Within transition-state theory on rev-vdW-DF2//r²SCAN+rVV10, MoO2Cl2 adsorbed on a full inhibitor layer of CF3C2H4SH (bound by CF3C2H4SH + OH* → C3H4SF3* + H2O; 2.7 per nm²) on amorphous Al2O3 with 7.2×10¹⁴ OH/cm² (1.11 nm² supercell, gas pressure 10 Pa) (remark: not checked against measurements; one patch of a glass that a learned potential made; the slab has a lower form; with estimated vibrations) is found to have a log10 of the equilibrium fractional coverage by the intact molecule, ignoring reactions (400 °C) of -5.3. Tetrakis(dimethylamido)hafnium adsorbed on a full inhibitor layer of ethanethiol (bound by EtSH → C2H5S* + ½ H2; 6.1 per nm²) on clean tungsten (110) surface (1.48 nm² supercell, gas pressure 10 Pa) was studied in transition-state theory on rev-vdW-DF2//r²SCAN+rVV10 (remark: not checked against measurements; with estimated vibrations), where its log10 of the equilibrium fractional coverage by the intact molecule, ignoring reactions (250 °C) equals -12.0. Tricarbonyl(2,3-dimethylbutadiene)ruthenium adsorbed on a full inhibitor layer of aniline (bound by aniline → C6H6N* + ½ H2; 4.5 per nm²) on TiN(100) (clean surface) (1.78 nm² supercell, gas pressure 10 Pa) was studied in transition-state theory on r²SCAN+rVV10 (remark: not checked against measurements; its electronic state is in doubt; with estimated vibrations), where its log10 of the equilibrium fractional coverage by the intact molecule, ignoring reactions (250 °C) equals -11.1. Tetrakis(dimethylamido)hafnium adsorbed on a full inhibitor layer of acetic acid (bound by AcOH → C2H3O2* + ½ H2; 7.6 per nm²) on clean ruthenium (0001) surface (1.57 nm² supercell, gas pressure 10 Pa) was studied in transition-state theory on optB88-vdW//r²SCAN+rVV10 (remark: not checked against measurements; with estimated vibrations), where its log10 of the equilibrium fractional coverage by the intact molecule, ignoring reactions (250 °C) equals -8.6. Within transition-state theory on rev-vdW-DF2//r²SCAN+rVV10, (cyclopentadienyl)tris(dimethylamido)hafnium adsorbed on a full inhibitor layer of acetylacetone (enol) (bound by Hacac → C5H7O2* + ½ H2; 2.7 per nm²) on clean copper (111) surface (1.48 nm² supercell, gas pressure 10 Pa) (remark: not checked against measurements; the inhibitors move aside, over an unknown barrier; with estimated vibrations) is found to have a log10 of the equilibrium fractional coverage by the intact molecule, ignoring reactions (250 °C) of -10.2. Within transition-state theory on HSE06-D3(BJ)//r²SCAN+rVV10, bis(cyclopentadienyl)dimethylhafnium adsorbed on a full inhibitor layer of butanethiol (bound by BuSH + OH* → C4H9S* + H2O; 3.3 per nm²), less one molecule per cell, on amorphous HfO2 with 6.7×10¹⁴ OH/cm² (1.19 nm² supercell, gas pressure 10 Pa) (remark: not checked against measurements; one patch of a glass that a learned potential made; with estimated vibrations) is found to have a log10 of the equilibrium fractional coverage by the intact molecule, ignoring reactions (250 °C) of -6.0. Bis(tert-butylimido)bis(dimethylamido)molybdenum adsorbed on a full inhibitor layer of acetic acid (bound by AcOH + NH2* → C2H3O2* + NH3; 4.3 per nm²) on amorphous Si3N4 with surface densities of 4.3 NH2 and 4.3 NH per nm² (1.16 nm² supercell, gas pressure 10 Pa) was studied in transition-state theory on rev-vdW-DF2//r²SCAN+rVV10 (remark: not checked against measurements; crowded by its periodic images; one patch of a glass that a learned potential made; the slab has a lower form; with estimated vibrations), where its log10 of the equilibrium fractional coverage by the intact molecule, ignoring reactions (250 °C) equals -8.9. MoF6 adsorbed on methylated a-SiO2 representing SiOCH, with surface densities of 2.8 nm⁻² for Si-CH3 and 1.4 nm⁻² for OH (1.45 nm² supercell, gas pressure 10 Pa) was studied in transition-state theory on ωB97M-V//r²SCAN+rVV10 (remark: not checked against measurements; one patch of a glass that a learned potential made; the slab may have a lower form), where its log10 of the equilibrium fractional coverage by the intact molecule, ignoring reactions (250 °C) equals -7.6.